{"formula": "NbSc3O", "sg": "Pm-3m, #221", "xc": "r2SCAN meta-GGA", "rigidity modulus [GPa]": 50.3, "Young's modulus E [GPa]": 130, "transverse contraction ratio": 0.29, "mass per unit volume [g/cm3]": 4.66, "bulk modulus under hydrostatic loading [GPa]": 106, "universal anisotropic index": 1.2}